Compound  Symmetry  Method  Remark  net magnetic moment μ [μB per atom]
antiperovskite Ni3CuN  -  DFT-r2SCAN  -  0.21
GaAl2Sb3  Cc  r2SCAN+rVV10  -  0.00
Hg(HF2)F·H2O  P21/m  r2SCAN+rVV10  -  0.00
PbCu16Ga16Se16S15  P2  r2SCANh  -  0.00
La  P4132  r2SCAN+rVV10  -  0.14
LiCuSiS3  Cc  r2SCAN+rVV10  -  0.00
MgMnGa2  P4/mmm  DFT-r2SCAN  the magnetic order is undecided  0.00
Mg7Cd8SnSi16P32  P2  r2SCANh  -  0.00
Tl2TiO5  Pnma  DFT-r2SCAN  -  0.00
CsKO  P213  r2SCAN+rVV10  -  0.00
GdCuGaGe24Si32P5  P1  DFT-r2SCAN  the magnetic order is undecided  0.11
Zr3AlGe2Si3  Cmcm  DFT-r2SCAN  -  0.00
NbNi6Al  P4/mmm  DFT-r2SCAN  -  0.00
LiCo2O4  P2/m  DFT-r2SCAN  -  0.00
Ag2SnSeS2  Cmc21  r2SCAN+rVV10  -  0.00
Sr6NbO8  Fm-3m  DFT-r2SCAN  -  0.00
Na2PtSi  I4/mmm  r2SCAN+rVV10  the magnetic order is undecided  0.04
Ni2In2Sn  P3m1  DFT-r2SCAN  -  0.00
UHf3C4  P4/nmm  DFT-PBEsol  -  0.00
YAlS3  Pnma  DFT-r2SCAN  -  0.00
SrCrO3  P4/mmm  r2SCAN+U  -  0.00
MnTi2O6  Pbcn  DFT-r2SCAN  the magnetic order is undecided  0.33
La2Co9Si  Immm  DFT-r2SCAN  -  1.18
CsAl3Sb2Te2  I-4m2  r2SCAN+rVV10  -  0.00
ordered Zr0.8Ti0.2N  I4/m  DFT-r2SCAN  -  0.00
Ta4AuC3  P63/mmc  DFT-r2SCAN  -  0.00
GdAg11GaAs3Se16  Cm  DFT-r2SCAN  the magnetic order is undecided  0.22
Ca2PdC6  R-3m  DFT-r2SCAN  -  0.00
NaHf5Ti2Si7Te7  C2/c  DFT-r2SCAN  -  0.00
CuSi2P3  Imm2  DFT-r2SCAN  -  0.00
BaSrCuAlO3Te  P4/nmm  HSE06+D3  -  0.00
PtTi9O20  I-4  DFT-r2SCAN  -  0.00